tetragonal SnPd5Sc in P4/mmm by r²SCAN => g(EF) 0.21 per eV per atom
La6MnTe2 in P-62m by r2SCAN+rVV10 => g(EF) 0.91 per eV per atom
Gd3Zn11 in Immm by r²SCAN => g(EF) 0.44 per eV per atom
orthorhombic In2BiTeO8 in Cmmm by r²SCAN => g(EF) 0.11 per eV per atom
tetragonal ZnNb4Ti in P4/mmm by r²SCAN => g(EF) 1.28 per eV per atom
orthorhombic Al2YLa in Amm2 by r²SCAN => g(EF) 0.70 per eV per atom
monoclinic SnLi5As3 in C2/c by r²SCAN => g(EF) 0.10 per eV per atom
orthorhombic Ga9Pt2Tb3 in Immm by r²SCAN => g(EF) 0.28 per eV per atom
hexagonal Be4Ni2Si in P6_3mc by r²SCAN => g(EF) 0.095 per eV per atom
tetragonal Al4Ga2Ca in P4_2/mnm by r²SCAN => g(EF) 0.23 per eV per atom
orthorhombic Rh4Y3As4 in Immm by r²SCAN => g(EF) 0.38 per eV per atom
tetragonal MgSc2La5 in I4mm by r²SCAN => g(EF) 0.93 per eV per atom
Zr2TlC in P63/mmc by r²SCAN => g(EF) 0.28 per eV per atom
tetragonal CaSr2Ge2 in P4/mbm by r²SCAN => g(EF) 0.64 per eV per atom
monoclinic Zn3Au2Y in C2/m by r²SCAN => g(EF) 0.37 per eV per atom
orthorhombic PtRuLa3 in Pnma by r²SCAN => g(EF) 0.69 per eV per atom
tetragonal GaIr2Fe4Si in P-4m2 by r²SCAN => g(EF) 0.52 per eV per atom
rhombohedral PdIr2Sc4 in R-3m by r²SCAN => g(EF) 0.51 per eV per atom
monoclinic AuAg2Br6 in P2_1/c by r2SCAN+rVV10 => g(EF) 0.31 per eV per atom
monoclinic Bi2ZnPd7As2 in C2/m by r²SCAN => g(EF) 0.41 per eV per atom
La2Ni4Ga3Sn in P-4m2 by r²SCAN => g(EF) 0.69 per eV per atom
cubic TcTi in Pm-3m by r²SCAN => g(EF) 0.79 per eV per atom
TmRh4Ge2 in Pnma by r²SCAN => g(EF) 0.37 per eV per atom
monoclinic PtCa2Sb in P2_1/m by r2SCAN+rVV10 => g(EF) 0.62 per eV per atom
orthorhombic GaRu2V2 in Cmcm by r²SCAN => g(EF) 0.37 per eV per atom
monoclinic AgSe2 in C2/m by r2SCAN+rVV10 => g(EF) 0.17 per eV per atom
tetragonal SnZn2Ni9 in P4/mmm by r²SCAN => g(EF) 0.67 per eV per atom
monoclinic Y6Te3SeS2 in C2/m by r2SCAN+rVV10 => g(EF) 0.30 per eV per atom
cubic Pt2Tm in Fd-3m by r²SCAN => g(EF) 0.56 per eV per atom
monoclinic AuAgCa in C2/m by r²SCAN => g(EF) 0.32 per eV per atom
orthorhombic TaBa3P4 in Pnma by r2SCAN+rVV10 => g(EF) 0.12 per eV per atom
V5B2As in I4/mcm by r²SCAN => g(EF) 0.33 per eV per atom